DFT results

Q: What does PET-MAD-S 1.6+D3(BJ) (machine-learned potential) give for hexagonal BiSF (P63mc, No. 186)?
A: The K0 is 53 GPa.

Task: estimate the PBEsol result for orthorhombic Ta2Nb3Pt (Cmmm, No. 65) (remark: without LO-TO splitting).
Answer: highest phonon wavenumber at q = 0 (without LO–TO splitting) 222 cm⁻¹

Task: estimate the PET-MAD-S 1.6+D3(BJ) (machine-learned potential) result for orthorhombic sodium bismuth disulfide (Cmmm, No. 65).
Answer: mean atomic volume 23.3 A^3/atom

Q: What does r2SCAN give for tetragonal Zn2SnMg2Se5 (I4mm, No. 107)?
A: The formation energy from the elements is -0.82 eV atom⁻¹.

Q: What does r2SCAN give for cubic YGaO3 (Pm-3m, No. 221) (keeping the LaGaO3 lattice)?
A: The harmonic average of the effective mass of holes over crystal directions is 0.821 mₑ.

Task: estimate the r2SCAN result for orthorhombic Ba2PbBi2 (Ibam, No. 72).
Answer: formation energy from the elements -0.82 eV atom⁻¹

Q: What does PBEsol give for CaBeNH (P3m1)?
A: The K0 is 87 GPa.

Task: estimate the mBEEF result for tetragonal Mo4CrMn3 (P4/mmm, No. 123) ((001)-plane biaxial strain: +3%, cell clamped out of plane) (remark: doubtful).
Answer: near-Fermi-level density of states (DOS, window half-width ≈ 0.2 eV) 0.909 states/eV per atom, spin polarisation near the Fermi level 31.55 % and largest atomic spin magnetic moment 3.157 μ_B

Task: estimate the rVV10 result for monoclinic C3Br3N3 (C2/c, No. 15).
Answer: average first-shell bond length around the Br site 1.901 Å

In the lab, unstrained V3Pd (A15, Pm-3n) shows a band gap of 0 eV (a metal, no gap).
Task: estimate the r2SCAN result for A15 V3Pd (uniaxial strain ε = +1% along [111]).
Answer: calculated band-gap energy 0.00 eV

Q: What does PBEsol give for NbVPt2 (P4/mmm)?
A: The mean atomic volume is 14.8 A^3/atom.

Task: estimate the WC result for cubic TaNb2 (Fd-3m, No. 227).
Answer: calculated band-gap energy 0.00 eV